CdPbAsP (No. 24), superlattice with a 1 + 1 repeat by r2SCAN → volume 28.5 Å³ per atom